Calculated properties

Formula, Symmetry, Case, Theory, Remark, Result
Mg2SnCdS4, C2/m, -, hybrid DFT (HSE06), -, computed minimum direct band gap 2.649 eV
V2Al, I4/mmm, -, rev-vdW-DF2, -, computed band gap Eg 0.00 eV
orthorhombic ScKSnS₄, Imma, -, r²SCAN+D3(BJ)-ATM, doubtful, orientationally averaged effective hole mass (harmonic average) 1.480 m_0
monoclinic ordered Hf₀.₅Ti₀.₅PtS₄, P2/m, -, rMS-RPBEl, -, orientationally averaged effective hole mass (harmonic average) 0.581 m_0
orthorhombic YAlGeO₅, Pbam, +4.5% biaxial strain in the (010) plane, DFT (r2SCAN), -, volume 11.2 Å3/atom
TiSiP, P4/nmm, -, GAM, -, frequency of the lowest Γ-point optical mode (negative values denote imaginary frequencies) 81.33 cm⁻¹
Hf5Tl2N3, R-3m, -, vdW-DF2, -, heat of formation -0.90 eV/atom
monoclinic carbon tetrabromide, C2/c, at 4 GPa, r²SCAN+D3(BJ), without LO-TO splitting, highest Γ-point phonon frequency 667 cm⁻¹